Simulation summary

H interstitial in 2:1:2 (In:Ga:Zn) amorphous In-Ga-Zn oxide, 161-atom supercell, sample 5, EF at the CBM, referenced to ½H₂ / HISS (remark: a learned potential made the glass; not checked against measurements; the trap may ionise in a larger cell; includes a lasting rearrangement of the glass) / formation energy at the most stable site (charge -1, as a hydroxyl beside two trapped electrons): 0.26 eV
interstitial H in amorphous In2O3, 180-atom sample no. 3, Fermi level at the conduction band minimum, against ½H2 / HISS (remark: a learned potential made the glass; not checked against measurements) / formation energy at the most stable site (charge +1): -1.41 eV / formation energy at the most stable site (charge -1, counting only the hydride at -1): 0.98 eV
oxygen vacancy (V_O) in amorphous indium gallium zinc oxide with In:Ga:Zn = 1:3:6, 154-atom supercell, sample 4, EF at the CBM, referenced to ½O₂ / r²SCAN (remark: a learned potential made the glass; not checked against measurements; corrected for the glass's own relaxation) / formation energy at the most stable site (charge +2): 2.49 eV
an O vacancy in amorphous In-Zn oxide (In:Zn = 1:1), 162-atom sample no. 1, Fermi level at the conduction band minimum, against ½O2 / r²SCAN (remark: a learned potential made the glass; not checked against measurements) / formation energy at the most stable site (charge 0): 2.58 eV
H at an interstitial site in amorphous Ga-Zn oxide (Ga:Zn = 1:5 at. ratio), 150-atom supercell, sample 4, EF at the CBM, referenced to ½H₂ / r²SCAN (remark: a learned potential made the glass; not checked against measurements) / formation energy at the most stable site (charge +1): -0.94 eV / formation energy at the most stable site (charge -1, counting only the hydride at -1): 0.30 eV
oxygen vacancy (V_O) in amorphous indium gallium zinc oxide with In:Ga:Zn = 1:3:2, 168-atom supercell, sample 5, EF at the CBM, referenced to ½O₂ / HSE06 (relaxed in HSE06) (remark: a learned potential made the glass; not checked against measurements) / formation energy at the most stable site (charge +2): 2.94 eV / formation energy at the most stable site (charge 0): 2.53 eV
H interstitial in 3:1:2 (In:Ga:Zn) amorphous In-Ga-Zn oxide, 168-atom supercell, sample 4, EF at the CBM, referenced to ½H₂ / r²SCAN (remark: a learned potential made the glass; not checked against measurements) / formation energy at the most stable site (charge +1): -1.51 eV / formation energy at the most stable site (charge -1, counting only the hydride at -1): 1.09 eV
H at an interstitial site in amorphous Ga-Zn oxide (Ga:Zn = 1:1 at. ratio), 162-atom supercell, sample 6, EF at the CBM, referenced to ½H₂ / HSE06 (relaxed in HSE06) (remark: a learned potential made the glass; not checked against measurements) / formation energy at the most stable site (charge +1): -0.41 eV / formation energy at the most stable site (charge -1, counting only the hydride at -1): 0.41 eV